Computed values

| Compound | System | Method | Remark | Result |
|---|---|---|---|---|
| the reaction 1/2 Co2(CO)8(g) + 2 O2(g) → Co(s) + 4 CO2(g) | - | r2SCAN+rVV10//rev-vdW-DF2 | this method missed its lab check, putting depositions too far uphill | ZPE-uncorrected reaction energy (electronic energies only) -9.73 eV; free energy change of the reaction at 200 °C, 1 bar of each gas -10.33 eV; free energy change of the reaction at 300 °C, 1 bar of each gas -10.47 eV; free energy change of the reaction at 400 °C, 1 bar of each gas -10.61 eV |
| OsO3F + F channel of gas-phase OsO3F2 dissociation | - | CCSD(T)//ωB97X-D3(BJ) | not checked against measurements; some of this molecule's thresholds have a large triples correction | BDE at 0 K 3.21 eV |
| a single Ti adatom on Rh(111) under 1.5% of biaxial tension | - | RPBE | the same calculation in r2SCAN+rVV10 missed its lab check on metal adatoms | E_ads (vs. isolated atom, negative = bound) -5.992 eV |
| gaseous IrI(CO)2 | name: dicarbonyliodoiridium | G0W0@ωB97X-D3(BJ)//ωB97X-D3(BJ) | not checked against measurements | ionization energy of occupied level 13, counted from the highest, degenerate levels grouped 21.2 eV; ionization energy of occupied level 14, counted from the highest, degenerate levels grouped 35.4 eV |
| clean (111) surface of germanium in its 2×2 adatom reconstruction | reaction AlCl3(g) → AlCl2* + Cl* (dissociative adsorption; AlCl2 goes to the Ge rest atom and Cl to the Ge adatom) at an adatom and the nearest rest atom (bare Ge and bare Ge), 1.66 nm² supercell | RPBE//r2SCAN+rVV10 | r2SCAN+rVV10 missed its lab check on barriers; the saddle may be that of another motion | surface reaction barrier from the adsorbed reactant, E_act 0.69 eV; apparent barrier referenced to separated reactants -0.02 eV; activation energy of the reverse reaction 0.01 eV |
| monoclinic Hf0.5Zr0.5O2, space group P21/c, with Zn on 6.25% and W on 6.25% of cation sites | σ = 0, single SQS configuration, Hf14Zr14Zn2W2O64 | DFT (PBEsol) | not checked against measurements | energy relative to the polar orthorhombic Pca2_1 phase -50.3 meV per formula unit |
| amorphous Ga-Zn oxide (Ga:Zn = 1:5) | O atom (bonded to 4 Zn; 3.53 Å from the defect) at an O vacancy holding two H (charge +2; as one H on metal and a hydroxyl; the missing O was bonded to 1 Ga and 3 Zn; nearest metals Ga at 1.8 Å, Zn at 1.9 Å, Zn at 2.5 Å, Ga at 3.2 Å and Zn at 3.2 Å) | LAK on r2SCAN geometries | such values missed their lab check; a learned potential made the glass | ¹⁷O quadrupole coupling constant (C_Q) 2.14 MHz |
| reaction Ir(hfac)(CO)2(g) + 1/2 SiH4(g) → Ir(s) + 1/2 SiH3OC(CF3)(CHC(CF3)(O))(g) + 1/2 Hhfac(g) + 2 CO(g) | Hhfac: hexafluoroacetylacetone (enol), hfac: hexafluoroacetylacetonate | rev-vdW-DF2 | this method missed its lab check, putting depositions too far uphill | ZPE-uncorrected reaction energy (electronic energies only) 0.97 eV; free energy change of the reaction at 200 °C, 1 bar of each gas -0.25 eV; free energy change of the reaction at 300 °C, 1 bar of each gas -0.49 eV; free energy change of the reaction at 400 °C, 1 bar of each gas -0.73 eV |